DFT results

Task: estimate the PBEsol on HSE06 geometries result for interstitial Rh in α-Al2O3 (space group R-3c) (charge 0, spin 1/2, about C1 symmetry, nucleus: Al with 5 O at 1.80 to 1.98 Å, 2.42 Å from the atom with the most spin) (remark: the isotropic part lacks core polarization).
Answer: ²⁷Al Fermi contact coupling A_iso -17.2 MHz and ²⁷Al anisotropic hyperfine constant b (A∥ = a + 2b) 0.57 MHz

Task: estimate the PBEsol on HSE06 geometries result for a Sc–Be defect pair (Sc_Al–Be_Al) in AlN (charge 0, spin 1/2, about C1 symmetry, nucleus: Al with 4 N at 1.87 to 1.90 Å, 1.88 Å from the atom with the most spin, the higher in isotropic coupling's size of 2 such) (remark: the isotropic part lacks core polarization).
Answer: ²⁷Al Fermi contact coupling A_iso -21.9 MHz and ²⁷Al anisotropic hyperfine constant b (A∥ = a + 2b) 0.76 MHz